Calculations on La–vacancy pair on the Si sublattice in LaSi2 (space group No. 141) with r2SCAN (remark: not checked against measurements; uses lower magnetic states in which it wasn't relaxed) yield a migration volume in the basal plane of 16.5 Å³, an effective attempt frequency from the Vineyard formula, within the basal plane of 6.8 THz and an unstable-mode frequency (magnitude) at the saddle point for a jump in the ab plane of 1.4 THz.